DFT results

zinc metatitanate (010) (Pna2_1), 7.6 Å film by PBE+U (remark: doubtful: it includes the strain energy of another functional's geometry) -> surface energy 1.25 J/m²
Ga3PAs2 (10-10) (P6_3mc), 6.8 Å film by RPBE (remark: doubtful: it includes the strain energy of another functional's geometry) -> surface energy 0.42 J/m²
Fe2PtNi (Pmmm), (110) surface, 6.3 Å film by DFT (LDA) (remark: doubtful: it includes the strain energy of another functional's geometry) -> surface energy 2.40 J/m²
SnGe4C (11-20) (P3m1), 7.8 Å film by PBE+rVV10L (remark: doubtful: it includes the strain energy of another functional's geometry) -> surface energy 0.47 J/m²
InGaSeTe (100) (C2), 8.4 Å film by DFT-PBE -> surface energy 0.05 J/m²
yttrium hafnate (010) (C2/m), 9.4 Å film by DFT-r2SCAN -> surface energy 1.38 J/m²
fluorite-type cobalt disilicide (111) (Fm-3m), 12.3 Å film by DFT (LDA) (remark: doubtful: it includes the strain energy of another functional's geometry) -> surface energy 1.78 J/m²
NiCu6 (C2/m), (100) surface, 8.4 Å film by SevenNet-l3i5 (machine-learned potential) -> surface energy 1.52 J/m²